Relaxed structures from a DFT study of these cases:
- rock-salt MgO with 4 Ba for Mg in 16 formula units; one quasi-random cell, stress-free
- rock-salt BaO; stress-free

They can include metastable forms, forms that only their symmetry keeps from distorting, and reference structures, such as a clean host or a free molecule. Many lattices were held, and may come from another functional. Learned potentials proposed many of the starting structures, and made any amorphous part.

A crystal, started in the rock salt structure (4 Ba, 12 Mg and 16 O atoms), loosely relaxed in PBEsol with the lattice free:
32
Lattice="4.8531 4.701 4.6316 4.7459 4.6129 -4.4333 -5.0172 4.7814 -4.5439" pbc="T T T"
Ba 0.135 7.207 -6.51
O 1.301 8.548 -4.486
O 4.161 11.055 -4.432
Mg 0.384 4.616 -4.295
Mg 2.527 6.966 -4.279
O 2.433 4.581 -4.197
O -0.787 6.422 -4.232
O 4.312 7.571 -3.73
Mg 0.127 7.612 -2.99
O 0.251 4.34 -2.253
Ba -2.17 4.889 -2.267
O 1.794 6.818 -2.31
Mg 2.352 4.838 -2.161
Ba 2.639 9.44 -2.182
O 4.425 5.133 -1.895
Mg 5.092 7.297 -1.908
O -1.922 2.1 -1.828
O 5.198 9.353 -1.662
O 1.823 2.179 -1.453
Mg 1.53 6.795 -0.381
Mg 0.199 4.507 -0.23
Mg 7.42 7.36 -0.179
Ba 0.146 0.501 -0.07
Mg 4.854 5.149 0.029
O 2.154 4.884 0.056
Mg 2.566 2.8 0.236
O 5.432 7.04 0.175
O 1.979 8.523 0.234
O 4.55 4.69 1.975
Mg 4.913 7.052 2.149
O 2.359 2.735 2.24
Mg 2.494 4.893 2.239

A crystal, started in the rock salt structure (4 Ba, 12 Mg and 16 O atoms), relaxed in PBEsol with the lattice free:
32
Lattice="4.7509 4.4471 4.9817 4.3338 4.7122 -4.8302 -5.0055 4.966 -5.2476" pbc="T T T"
Ba 1.523 9.432 -7.656
Ba -1.078 7.246 -7.355
Mg 1.766 6.829 -5.615
O 1.261 10.257 -5.503
O -2.096 5.759 -5.301
O 3.608 7.448 -5.279
O 0.19 7.816 -5.033
O 4.357 10.583 -4.646
Mg -1.512 7.337 -4.238
Ba 1.893 9.129 -3.436
Mg 1.825 4.826 -3.07
O -0.268 4.757 -3.048
O 3.897 4.965 -2.687
O 6.45 11.284 -2.599
O 4.607 8.511 -2.367
O -1.709 7.46 -2.27
Mg 3.723 6.786 -1.969
O 1.734 6.679 -1.935
Mg -0.205 6.248 -1.725
Ba 0.275 0.37 -0.34
Mg 4.303 9.009 -0.2
O 6.417 9.319 -0.225
Mg 6.514 7.175 -0.128
O 3.944 6.96 0.017
Mg 2.007 6.239 0.216
Mg 4.437 4.878 0.277
O 2.502 4.135 0.445
Mg 0.503 3.956 0.466
O 6.493 7.271 1.869
Mg 4.476 7.086 2.198
O 4.483 5.061 2.277
Mg 2.468 4.436 2.528

A crystal, started in the rock salt structure (4 Ba, 12 Mg and 16 O atoms), relaxed in r2SCAN+rVV10 with the lattice free:
32
Lattice="4.7603 4.4227 4.9784 4.3326 4.7009 -4.8307 -5.0056 4.9446 -5.2587" pbc="T T T"
Ba 1.518 9.399 -7.681
Ba -1.085 7.24 -7.337
Mg 1.774 6.802 -5.633
O 1.225 10.25 -5.539
O -2.07 5.743 -5.295
O 3.615 7.436 -5.341
O 0.213 7.788 -5.022
O 4.356 10.51 -4.661
Mg -1.478 7.311 -4.228
Ba 1.929 9.109 -3.473
O -0.255 4.748 -3.055
Mg 1.821 4.825 -3.086
Mg -0.256 2.645 -2.755
O 3.871 4.969 -2.71
O 6.413 11.208 -2.605
O 4.638 8.437 -2.386
O -1.668 7.445 -2.264
O 1.729 6.665 -1.922
Mg 3.714 6.757 -1.948
Mg -0.193 6.209 -1.725
Ba 0.029 9.654 -0.646
Mg 4.318 8.962 -0.191
O 6.415 9.283 -0.236
Mg 6.531 7.166 -0.139
O 3.912 6.941 0.029
Mg 1.999 6.194 0.218
Mg 4.436 4.878 0.3
O 2.518 4.105 0.438
Mg 0.524 3.901 0.451
O 6.498 7.251 1.847
O 4.473 5.057 2.269
Mg 2.456 4.416 2.517

A crystal, started in the rock salt structure (4 Ba, 12 Mg and 16 O atoms), relaxed in LDA with the lattice free:
32
Lattice="4.6901 4.3859 4.9206 4.2654 4.6595 -4.7695 -4.9545 4.9236 -5.1939" pbc="T T T"
Ba 1.461 9.325 -7.598
Ba -1.089 7.184 -7.266
Mg 1.734 6.761 -5.546
O 1.255 10.141 -5.455
O -2.084 5.706 -5.249
O 3.566 7.346 -5.234
O 0.177 7.741 -4.977
O 4.283 10.45 -4.579
Mg -1.508 7.27 -4.188
Ba 1.872 9.045 -3.393
O -0.284 4.714 -3.012
Mg 1.779 4.782 -3.027
O 3.818 4.915 -2.645
O 4.552 8.419 -2.342
O -1.707 7.401 -2.242
Mg 3.662 6.72 -1.953
O 1.69 6.621 -1.897
Mg -0.24 6.179 -1.692
Mg 4.24 8.914 -0.199
O 6.316 9.215 -0.217
Mg 6.372 7.095 -0.129
O 3.918 6.878 0.007
Mg 1.984 6.161 0.202
Mg 4.387 4.816 0.265
Mg 0.505 3.895 0.445
O 2.476 4.086 0.425
O 6.39 7.183 1.849
O 4.419 4.993 2.239
O 2.103 6.491 2.195
Mg 4.4 6.997 2.198
Mg 2.422 4.385 2.491
Ba 4.946 4.683 4.571

A crystal, started in the rock salt structure (4 Ba, 12 Mg and 16 O atoms), loosely relaxed in PBEsol with the lattice free:
32
Lattice="4.6217 4.5416 4.8833 4.3317 4.7114 -4.7617 -4.9167 5.0061 -5.0535" pbc="T T T"
Ba -0.922 7.262 -7.197
Mg 1.794 6.896 -5.321
O 1.322 10.416 -5.347
O -1.982 5.833 -5.06
O 0.191 7.968 -4.918
O 3.536 7.296 -4.478
O 4.427 11.007 -4.504
Mg -1.57 7.592 -4.165
Ba 1.741 9.347 -3.248
Ba -2.61 4.803 -2.686
Mg 1.833 4.8 -2.712
Mg 3.687 7.021 -2.371
O 4.554 8.866 -2.418
O 3.93 5.017 -2.311
O -1.739 7.642 -2.196
O -0.111 4.551 -2.062
O 1.735 6.842 -1.958
Mg -0.189 6.499 -1.626
Mg 4.211 9.159 -0.484
Ba 0.133 0.27 -0.222
Mg 4.335 4.985 -0.161
Mg 6.329 7.313 -0.18
O 3.976 7.207 -0.051
O 6.22 9.468 -0.139
Mg 0.348 4.238 0.175
Mg 2.061 6.49 0.17
O 2.401 4.354 0.323
O 6.426 7.381 1.8
Mg 4.412 7.148 2.047
O 4.365 5.181 2.276
O 2.203 6.795 2.298
Mg 2.337 4.666 2.41

A crystal, started in the rock salt structure (4 Ba, 12 Mg and 16 O atoms), loosely relaxed in PBEsol with the lattice free:
32
Lattice="4.5109 4.6929 4.7669 4.5066 4.5463 -4.6168 -4.7089 4.7441 -4.6208" pbc="T T T"
Ba -0.276 6.869 -6.46
O 1.864 5.266 -4.916
O -1.814 5.534 -4.672
Mg 2.488 11.231 -4.692
Ba 4.156 4.527 -4.579
O 2.544 9.192 -4.511
Mg 4.527 9.04 -4.255
Mg 2.133 7.1 -4.183
O 4.556 6.977 -4.119
O 0.158 7.652 -4.046
O 0.088 4.48 -2.561
Ba -2.467 4.602 -2.373
Mg -0.036 6.613 -2.319
Mg 2.074 4.524 -2.151
O 2.108 6.684 -2.162
O 4.606 9.003 -2.154
Mg 4.271 6.902 -2.054
Ba 1.858 9.307 -2.092
Mg 6.647 9.462 -2.147
O -2.213 7.268 -1.993
O 4.166 4.784 -1.909
O 0.018 6.697 -0.222
O 4.135 7.016 -0.052
Mg 2.043 6.568 -0.042
O 2.094 4.477 0.05
Mg 4.589 9.059 0.05
Mg 4.164 4.747 0.198
Mg 2.135 2.536 0.636
O 6.658 7.278 1.693
O 2.14 6.912 1.916
Mg 4.399 7.1 1.934
O 4.18 5.158 2.254

A crystal, started in the rock salt structure (4 Ba, 12 Mg and 16 O atoms), loosely relaxed in PBEsol with the lattice free:
32
Lattice="4.5848 4.8124 4.8876 4.4715 4.6223 -4.5826 -4.7294 4.7675 -4.6967" pbc="T T T"
Ba -0.139 7.058 -6.733
O 2.47 6.69 -6.223
Mg 2.223 11.701 -4.825
O 2.442 9.442 -4.668
O -0.581 7.683 -4.474
Mg 2.463 7.408 -4.383
O 4.46 7.518 -3.993
O 1.735 6.93 -2.551
O 0.104 4.296 -2.485
Ba -2.308 4.809 -2.521
Mg -0.319 7.549 -2.514
Mg 2.085 4.815 -2.441
Ba 2.278 9.515 -2.193
O 4.179 5.094 -2.038
Mg 4.721 7.189 -2.016
Mg 6.758 9.474 -1.66
O 1.805 2.164 -1.564
O 4.772 9.297 -1.586
Mg 1.756 6.892 -0.5
Mg -0.02 4.755 -0.379
O -0.222 6.945 -0.401
O 2.01 4.99 -0.163
Ba 0.097 0.303 -0.046
Mg 4.133 4.967 0.092
Mg 2.078 3.019 0.235
O 4.932 6.815 0.237
O 2.509 8.529 0.175
Mg 4.68 8.803 0.338
O 6.822 8.94 0.445
O 4.257 4.851 2.283
O 2.303 2.657 2.395
Mg 4.539 6.999 2.367

A crystal, started in the rock salt structure (4 Ba, 12 Mg and 16 O atoms), loosely relaxed in PBEsol with the lattice free:
32
Lattice="4.5397 4.7447 4.7116 4.4276 4.6487 -4.5045 -4.7404 4.8486 -4.6159" pbc="T T T"
Ba -0.091 7.267 -6.529
O 1.09 8.603 -4.561
O 3.894 11.236 -4.512
O 2.239 4.692 -4.37
Mg 2.332 6.989 -4.383
O -0.934 6.509 -4.272
O 4.28 7.582 -3.984
Mg -0.093 7.638 -2.929
Ba 2.311 9.629 -2.501
O 0.147 4.45 -2.307
Mg 2.143 4.883 -2.342
O 1.726 6.949 -2.341
Ba -2.238 5.028 -2.21
O 4.173 5.22 -2.011
Mg 4.641 7.335 -1.975
O -1.891 2.148 -1.872
O 1.87 2.385 -1.694
O 4.707 9.387 -1.734
Mg 1.66 6.941 -0.363
Mg 0.187 4.684 -0.3
Mg 6.875 7.495 -0.152
Ba 0.29 0.426 -0.135
Mg 4.309 5.166 0.039
O 2.144 4.983 0.056
Mg 2.168 2.874 0.237
O 4.95 7.058 0.166
O 2.267 8.672 0.168
Mg 4.395 9.322 0.252
O 4.32 4.763 2.097
Mg 4.547 7.194 2.176
O 2.279 2.821 2.329
Mg 2.286 4.949 2.422

A crystal, started in the rock salt structure (4 Ba, 12 Mg and 16 O atoms), relaxed in PBEsol with the lattice free:
32
Lattice="4.4229 4.8449 4.3668 4.4625 4.9325 -4.491 -4.8089 5.3189 -4.4519" pbc="T T T"
Ba 2.091 9.819 -6.296
O 3.575 7.848 -4.711
Mg 1.879 6.925 -4.579
O -2.128 5.31 -4.491
O 1.583 11.401 -4.383
Mg -1.977 7.323 -4.234
O -0.02 7.282 -4.151
O 6.098 7.473 -2.79
Ba 3.662 12.193 -2.692
Ba 1.599 9.586 -2.598
O 0.184 4.788 -2.426
O 2.196 6.981 -2.35
O 4.344 9.636 -2.441
O 6.174 12.247 -2.449
Mg 0.012 2.695 -2.286
Mg 0.26 6.741 -2.256
Mg 4.097 7.622 -2.182
Mg 2.21 4.828 -1.896
O 4.216 4.821 -1.897
O 1.824 2.821 -1.275
Mg 6.836 7.732 -0.933
O -0.256 7.907 -0.754
O 6.44 9.716 -0.485
O 3.961 7.664 -0.155
Mg 4.305 9.654 -0.176
Mg 4.279 5.688 -0.067
O 2.003 5.381 0.01
Mg 1.959 7.379 -0.03
Ba 0.12 0.416 0.085
Mg 0.7 3.923 0.203
O 4.12 5.518 1.909
Mg 2.084 5.329 2.003
